gallium arsenide, As-Mg pair (As(Ga)–Mg(Ga)), charge +1, atom: Mg with 4 As at 2.52 to 2.59 Å, part of the defect; PBEsol ΔSCF on r²SCAN geometries (remark: such values missed their lab check, which had only other elements; one k-point can split like atoms by about 0.3 eV; the frozen core may make Mg's shifts 10 to 20% too large); Mg 2p core-level binding energy shift relative to substitutional Mg on the Ga site in charge state -1: 0.51 eV
β-Ga2O3 [C2/m], Cl on O's site next to Mg on Ga's site, charge 0, on the Ga site with 6 O at 1.94 to 2.07 Å and the O site with 3 Ga at 1.84 to 1.94 Å, atom: Mg with 5 O at 1.96 to 2.14 Å and 1 Cl at 2.40 Å, part of the defect; r²SCAN ΔSCF (remark: such values missed their lab check, which had only other elements; the frozen core may make Mg's shifts 10 to 20% too large); Mg 2p core-level binding energy shift relative to substitutional Mg on the Ga site in charge state -1: 0.66 eV; initial-state Mg 2p binding-energy shift with respect to the Mg_Ga defect with charge -1: 0.73 eV; final-state contribution to the Mg 2p core-level shift relative to Mg on the Ga site in charge state -1: -0.07 eV